Simulation summary

DFT-r2SCAN run on underdense amorphous InGaZnO4 of density 4.75 g/cm³, Ga atom (bonded to 4 O at 1.80 to 1.92 Å), no defects, quench #7 (remark: such values missed their lab check; a learned potential made the glass) finished: quadrupole coupling C_Q of ⁷¹Ga = 17.1 MHz, field-gradient asymmetry η = 0.89